Simulation summary

Q: What does PBEsol + Kubo-Greenwood give for antisite disorder in OsSi (space group Pm-3m) (long-range order parameter 0.75, where 1 is ordered and 0 random, begun with parallel moments, atoms at rest, averaged over directions, two spin channels in parallel) (remark: not checked against measurements; the true value may be far higher, owing to localization; run without spin, though such a defect may be magnetic; spin-orbit coupling, which is left out, would probably raise it; the lattice partly rebuilt itself on relaxing; relaxed without spin)?
A: The ρ_res is 298 micro-ohm cm.

Q: What does r2SCAN+rVV10 give for the reaction GaCl3(g) → GaCl2* + Cl* (dissociative adsorption) at the two atoms of one dimer (bare As and bare As) on clean AlAs(001) c(4×4)β (central dimer of the block, 1.28 nm² supercell) (remark: this method missed its lab check on barriers)?
A: The energy barrier relative to the adsorbed reactants is 1.63 eV, the ETS relative to the separated reactants is 0.67 eV and the reverse barrier is 1.35 eV.

Q: What does harmonic transition-state theory on rev-vdW-DF2 give for CH3CH2CH3* → CH3CH2CH2* + H* on Al/Cu-terminated η2-CuAl(001) (axes b < c < a) (remark: this method missed its lab check on barriers)?
A: The decadic logarithm of the forward rate coefficient in s⁻¹ at 200 °C is -1.2, the decadic logarithm of the forward rate coefficient in s⁻¹ at 300 °C is 1.0, the decadic logarithm of the forward rate coefficient in s⁻¹ at 400 °C is 2.6, the base-10 logarithm of the per-site reverse rate constant in s⁻¹ at 300 °C and unit coverages is 0.6 and the common logarithm of the reaction probability per molecule striking the surface from the gas at 300 °C is -11.5.

Q: What does r²SCAN give for W at the Cu/TaN coincidence phase boundary, (111) plane of Cu against the N-terminated (0001) plane of WC-type TaN (on the most loosely packed Cu site, 0.66 nm²/solute, 4:3 matched surface cells, rotated 30°, TaN strained by -0.6%/-0.6%) (remark: not checked against measurements; an idealized interface, with no sites tried inside the TaN; the two sides sheared, so it depends on the coverage)?
A: The energy of the segregated solute minus that of the solute on a substitutional site in bulk Cu is 0.02 eV.

Q: What does HSE06 ΔSCF on r2SCAN+rVV10 geometries give for a surface Zr atom (bonded to 6 O and H; 1.6 Å below the adsorbate-free surface's top heavy atom) beside intact adsorbed SiHMe3 on hydroxylated m-ZrO2(-111) at a bridging OH coverage of 4.5 nm⁻² (0.75 nm⁻² coverage) (remark: its lab check passed, but had no case like this; less sure for a transition metal in a compound)?
A: The Zr 3d5/2 core-level shift with respect to the substrate line is -0.28 eV.

Task: estimate the r2SCAN+rVV10 result for the reaction Ti(HCOO)2* + F* + HCOOH(g) → Ti(HCOO)3* + HF(g) at a top Ti atom (originally bonded to 4 O and 2 F) on fluorinated anatase TiO2(101) at an F density of 10.3 per nm² (1.16 nm² surface cell) (remark: not checked against measurements).
Answer: ΔE of ligand uptake 0.43 eV

Task: estimate the rev-vdW-DF2 result for an ordered monolayer of the phosphonic acid C7H9O3P (R-PO(OH)2 → RPO3H* + ½ H2, R = benzyl) on bare Pt(111) (5 molecules per nm², 2 per cell).
Answer: average number of bonds anchoring the adsorbate to the surface 2 per molecule and average O–Pt bond length (molecule–surface) 2.16 angstrom

Q: What does r2SCAN-D4/SMD//B3LYP-D4 give for hydrolysis of the Si–N bond in the silicon nitride cluster model SiF3-NHSiH3 by water in aqueous solution (in neat water with 2 additional explicit waters, associative route) (remark: this method missed its lab check)?
A: The ΔG(separated reactants → reactant complex) at 25 °C is 17.0 kJ/mol, the relative Gibbs energy of TS1 (Si-O formation, 25 °C, separated reactants taken as zero) is 21.5 kJ/mol, the Gibbs free energy of the first intermediate (adduct) relative to the separated reactants at 25 °C is -0.2 kJ/mol, the G(TS2) − ΣG(isolated reactants) for the Si–O bond-forming step at 25 °C is 37.4 kJ/mol, the G(INT2, adduct) − G(separated reactants) at 25 °C is 36.8 kJ/mol and the Gibbs energy of the third activated complex (breaking of the Si-O bond and transfer of H) minus that of the separated reactants at 25 °C is 36.3 kJ/mol.